Zr-substituted perovskite SrTiO3 (5 Zr on Ti sites per 8 formula units), a single unstressed quasi-random cell | HSE06 on r2SCAN+rVV10 geometries (remark: not checked against measurements) | energy with respect to 0.375 SrTiO3 + 0.625 SrZrO3 in their perovskite phases 70.8 meV per formula unit